Computed values

- KCaTaS4 (P2_1/m): r2SCAN+rVV10 Ca NQCC (absolute value) 1.95 MHz, highest NQR transition frequency for Ca 0.409 MHz, V_zz at the Ta nucleus -11.4 ×10²¹ V/m², quadrupole asymmetry parameter for tantalum 0.81, Ta NQCC (absolute value) 876 MHz, highest NQR transition frequency for Ta 175 MHz
- BeInF3 (Pnma): r2SCAN In NQCC (absolute value) 53.8 MHz, highest NQR transition frequency for In 8.30 MHz